Simulation summary

La3YO6 (space group P3m1, No. 156) was studied in HSE06, where its calculated band gap equals 5.43 eV.
TaNb2B6 (space group R-3m, No. 166) was studied in SCAN+rVV10, where its calculated band gap equals 0.00 eV.
SrHOBr (space group P6_3mc, No. 186) (lattice fixed to that of SrHOCl) was studied in r2SCAN+D3(BJ), where its lowest optical phonon at the zone centre (negative if imaginary) equals 45.92 cm⁻¹, its mean electronic relative permittivity equals 2.996, its long-wavelength refractive index (mean over directions) equals 1.731 and its birefringence (extraordinary less ordinary index) equals -0.008.
fluorite-type CoSi2 (-1% biaxial strain parallel to (111)) was studied in PBEsol, where its resistivity from phonons at 300 K (in the basal plane) equals 8.828 μΩ cm, its resistivity from phonons at 300 K (along c) equals 8.962 μΩ cm, its electron-phonon coupling constant λ equals 0.377 and its electrons' mean free path at 300 K equals 11.03 nm. In experiments on unstrained CoSi2 (Fm-3m), the resistivity is 15 μΩ cm (single crystal, 298 K, high residual resistivity from defects) and the resistivity is 24 μΩ cm.